First-principles data

| formula | symmetry | experiment | functional | result |
|---|---|---|---|---|
| Ba2NbSnSe6 | #123 | - | SevenNet-l3i5 (machine-learned potential) | E_form -1.05 eV per atom |
| rutile HfO2 | P42/mnm | HfO2 (amorphous): band gap = 5.7 eV (electron energy loss spectroscopy) | DFT (LDA) | calculated band gap 3.87 eV |